LiAlTa2Nb2O12 (space group C2/m) was studied in r2SCAN, where its G equals 90 GPa and its Young's modulus equals 229 GPa.
The (01-11) facet of Ni$_2$RuSi$_6$ (space group P-3m1) (slab: large) was studied in RPBE, where its ΔE_H (RPBE) equals -0.26 eV, its DFT-RPBE CO adsorption energy equals -1.17 eV and its RPBE ΔΔE_ads (H − CO) equals 0.91 eV.
The (001) facet of Lu$_2$NiGe$_6$ (space group C2/m) (no spin) was studied in r2SCAN, where its work function equals 4.98 eV.
CuSc$_2$SbTe$_2$ (space group P2/m) was studied in r2SCAN+rVV10, where its G equals 31 GPa and its Young's modulus equals 78 GPa.
Within r2SCAN, CaAu$_2$HfO$_4$ (space group C2/c) is found to have an average volume per atom of 15.3 A^3/atom.
Within HSE06, BeWH$_4$CO$_4$ (space group F-43m) is found to have a calculated energy gap of 6.31 eV.
Within r2SCAN+rVV10, Co3Bi2S2 (space group I213) is found to have a G of 38 GPa and a Young's modulus of 98 GPa.
The (01-11) facet of Cs$_2$Cu$_3$Au$_3$S$_4$ (space group P-3m1) was studied in r2SCAN+rVV10 (remark: may be polar), where its specific surface energy equals 0.54 J/m^2.